DFT results

Task: estimate the PBEsol result for the band of the antisymmetric deformation of CH3 bonded to Si (6 modes per cell) at the reacting site before the step O-SiMe3* + GaMe3 → O-GaMe2* + SiMe4 (earlier: SiMe3(NMe2) binds at O-H and loses NMe2 as HNMe2) on hydroxylated α-cristobalite SiO2(101) (single silanols, 4.9 OH/nm²) (1.6 nm² cell) (remark: not checked against measurements).
Answer: IR band intensity per simulation cell (electric field along the surface normal) 11 km/mol